Calculated properties

Within r2SCAN+D3(BJ), the neutral Se vacancy (V(Se)) in CdHg2S2Se (#5) (24-atom cell, from the pure elements) is found to have an energy of formation of 1.39 eV. Within LDA, the neutral In vacancy (V(In)) in NiAgIn4 (#123) (24-atom cell, from the pure elements) (remark: doubtful: it includes the strain energy of another functional's geometry) is found to have an energy of formation of 1.67 eV. Neutral P on the Al site (P(Al)) (next to 4 P) in Al5NP4 (#82) (30-atom cell, from the pure elements) was studied in SevenNet-0+D3(BJ) (machine-learned potential), where its energy of formation equals 1.51 eV. Neutral Zn on the Mg site (Zn(Mg)) (next to 2 Zn) in SrMg4Zn (#51) (24-atom cell, from the pure elements) was studied in PET-OMAD-S (machine-learned potential), where its energy of formation equals -0.01 eV. Within r2SCAN, the neutral Ca vacancy (V(Ca)) (next to 6 Ca, 2 Sn and 6 Zn) in Ca6Zn5Sn (#71) (24-atom cell, from the pure elements) is found to have an energy of formation of 1.53 eV. A neutral Se vacancy (site 4 of 8) in NbWMo2Se8 (Cm) (24-atom cell, from the pure elements) was studied in PET-OMat-S (machine-learned potential) (remark: doubtful: it includes the strain energy of another functional's geometry), where its energy of formation equals 3.06 eV. Neutral Ba on the Bi site (Ba(Bi)) in BaAu3Bi3 (#176) (28-atom cell, from the pure elements) was studied in MS1 (remark: doubtful: it includes the strain energy of another functional's geometry), where its energy of formation equals -1.82 eV. The neutral Ti vacancy (V(Ti)) in TiAuIn2 (#123) (32-atom cell, from the pure elements) was studied in r2SCAN+SOC, where its energy of formation equals 0.79 eV. Within r2SCAN+SOC, the neutral In vacancy (V(In)) (8-fold site) in Y3In4 (#148) (28-atom cell, Y-rich) (remark: doubtful: it includes the strain energy of another functional's geometry) is found to have an energy of formation of 0.30 eV. Within HSE06, a neutral O interstitial (O(i)) in Ba2MgAl2As4 (#12) (36-atom cell, from the pure elements) (remark: doubtful: it includes the strain energy of another functional's geometry) is found to have an energy of formation of -2.44 eV. Neutral Ag on the La site (Ag(La)) (14-fold site) in La5Ag2In (#140) (32-atom cell, from the pure elements) was studied in HSE06 (remark: doubtful: it includes the strain energy of another functional's geometry), where its energy of formation equals -0.03 eV. A neutral Ir vacancy in SrTaIr2Al (I-4m2) (25-atom cell, from the pure elements) was studied in LDA (remark: doubtful: it includes the strain energy of another functional's geometry), where its energy of formation equals 3.28 eV.